Simulation summary

Within WC, Ag$_3$Cu$_4$ in #166 is found to have a DOS within ~0.2 eV of E$_F$ of 0.278 states/eV per atom.
A (100) slab of NbNi$_8$ (approximately 11 Å thick, {110} in cubic notation, with copper replacing the outermost nickel) was studied in r2SCAN, where its DOS within ~0.2 eV of E$_F$ equals 0.778 states/eV per atom, its spin polarization P close to the Fermi level equals -50.66 % and its maximum local spin moment equals 0.483 μB.
Within r2SCAN+D3(BJ), Pt$_2$AuAg$_3$(0001) in #164 (slab thickness = 21.2 Å) (remark: doubtful) is found to have a DOS within ~0.2 eV of E$_F$ of 0.321 states/eV per atom.
Within HSE06, Hf$_6$C$_3$N$_2$O(100) in #12 (slab thickness = 6.8 Å) is found to have a DOS within ~0.2 eV of E$_F$ of 0.155 states/eV per atom.
BaCaIrGa(11-20) in #160 (slab thickness = 4.3 Å) was studied in PBEsol, where its DOS within ~0.2 eV of E$_F$ equals 0.686 states/eV per atom.
MoCoNi$_2$Si$_5$(100) in #119 (slab thickness = 3.8 Å) was studied in r2SCAN, where its DOS within ~0.2 eV of E$_F$ equals 0.810 states/eV per atom.
Co$_4$Cu in #166 was studied in N12, where its DOS within ~0.2 eV of E$_F$ equals 1.000 states/eV per atom, its spin polarization P close to the Fermi level equals -70.04 % and its maximum local spin moment equals 1.563 μB.
Within HSE12, the (11-20) surface of Ti4SnBiN2 in P-6m2 (8.0 Å film) is found to have a DOS within ~0.2 eV of E$_F$ of 0.333 states/eV per atom.